Calculated properties

Formula; Symmetry; Theory; Result
tetragonal ordered ZrGe0.5Si0.5Te; P-4m2; r2SCAN+rVV10; "interband part of Im ε(ω) at a photon energy of 3 eV 15; interband part of Im ε(ω) at a photon energy of 5 eV 13"
hexagonal Bi2WSc6; P-62m; r²SCAN; "colour parameter L* 73; a* 8; b* coordinate in CIELAB colour space -1; CIELAB chroma 9"
cubic Al2Th; Fd-3m; r²SCAN; "electric field gradient V_zz at Th 0.00 ×10²¹ V/m²; electric field gradient V_zz at Al 1.41 ×10²¹ V/m²; (V_xx − V_yy)/V_zz at the Al site 0.00; absolute value of the nuclear quadrupole coupling constant of aluminum 4.99 MHz; highest nuclear quadrupole resonance frequency of aluminum 1.50 MHz"
orthorhombic Zn5Pd5Y2; Pmmm; r²SCAN; "interband part of Im ε(ω) at a photon energy of 3 eV 8.8; interband part of Im ε(ω) at a photon energy of 5 eV 5.9"
orthorhombic CuTaSi; Pnma; r²SCAN; average interband dielectric loss factor ε″ over the 800–2500 nm band 39
orthorhombic RhCeSi2; Cmcm; r²SCAN; "average QTAIM atomic volume of Ce 20.0 Å³; average QTAIM atomic volume of Rh 20.4 Å³; average QTAIM atomic volume of Si 16.8 Å³"
orthorhombic MoCdCsF6; Imma; HSE; calculated band gap 3.35 eV
orthorhombic RbCl3; Pnma; r2SCAN+rVV10; "elastic stiffness C44 3.8 GPa; elastic stiffness C55 8.3 GPa; elastic stiffness C66 6.4 GPa"
orthorhombic NiNbTe5; Cmcm; r2SCAN+rVV10; average interband dielectric loss factor ε″ over the 800–2500 nm band 26
orthorhombic Au3PdBa3; Imm2; r²SCAN; density of states at the Fermi energy including spin-orbit interaction 0.54 per eV per atom
triclinic NiCu2Se4; P-1; r²SCAN; density of states at the Fermi level 0.49 per eV per atom
VCrRh2; P4/mmm; r²SCAN; "colour parameter L* 86; a* 0.00; b* coordinate in CIELAB colour space 1; CIELAB chroma 1"